DFT results

According to r²SCAN+U, LaMgCrSnO6 in Pc has a C11 of 298 GPa, a C12 of 137 GPa, a C13 of 115 GPa, a C22 of 316 GPa, a C23 of 108 GPa and a C33 of 286 GPa.

At the r2SCAN level, Ni₄CaSi₄ in I4/m shows a C16 of 16.7 GPa.

At the r²SCAN+rVV10 level, demicheleite-(Cl) (bismuth sulfochloride) in Pnma shows a C11 of 36.4 GPa, a C12 of 17.5 GPa, a C13 of 21.9 GPa, a C22 of 72.3 GPa, a C23 of 19.0 GPa and a C33 of 25.6 GPa.

According to r2SCAN, La2Al7 in P-3m1 has a C11 of 128 GPa, a C12 of 38.1 GPa, a C13 of 44.5 GPa, a C33 of 147 GPa, a C44 of 51.7 GPa and a C14 of -5.9 GPa.

At the r2SCAN level, ordered Hf₀.₂₅Ti₀.₇₅As in P3m1 shows a C11 of 198 GPa, a C12 of 80.1 GPa, a C13 of 94.3 GPa, a C33 of 218 GPa, a C44 of 120 GPa and a C14 of -2.8 GPa.

At the r2SCAN level, Zn₆Ba₅ in Cmmm shows a C11 of 39.6 GPa, a C12 of 18.5 GPa, a C13 of 18.3 GPa, a C22 of 21.9 GPa, a C23 of 19.0 GPa and a C33 of 35.1 GPa.

According to r2SCAN, MgBi₄O₈ in P1̄ has a C45 of -7.1 GPa, a C46 of 6.5 GPa and a C56 of -0.5 GPa.

At the r2SCAN level, Sn₂Mg₅ in Ibam shows a C44 of 20.7 GPa, a C55 of 9.1 GPa and a C66 of 10.9 GPa.

At the r2SCAN level, MnSc₂Si₂ in C2/m shows a C46 of 0.1 GPa.

According to r2SCAN, Fe₆ScGe₄ in R3̄m has a C11 of 269 GPa, a C12 of 81.8 GPa, a C13 of 63.8 GPa, a C33 of 305 GPa, a C44 of 42.3 GPa and a C14 of -8.9 GPa.

At the r2SCAN level, Mg₁₃Sc₃ in Amm2 shows a C11 of 94.2 GPa, a C12 of 36.1 GPa, a C13 of 8.8 GPa, a C22 of 47.3 GPa, a C23 of 44.4 GPa and a C33 of 74.0 GPa.

At the r2SCAN level, Pd₃La₂Si₂ in C2/m shows a C44 of 35.7 GPa, a C55 of 29.2 GPa, a C66 of 28.6 GPa, a C15 of -4.5 GPa, a C25 of -15.3 GPa and a C35 of 6.3 GPa.